DFT results

DFT (r2SCAN) predicts that hexagonal CdTe has a Debye temperature ΘD from the average sound velocity of 158.8 K. When CdTe (F-43m) is measured, the Debye temperature is 162 K.
DFT (r2SCAN) gives AuCuPS4 (space group I-4) a density of states within about 0.2 eV of the Fermi energy of 0.551 states/eV per atom.